Calculated properties

compound; space group; functional; formation energy [eV per atom]
CuAgIn4; P4/mmm, tetragonal; HSE06 hybrid DFT; -0.04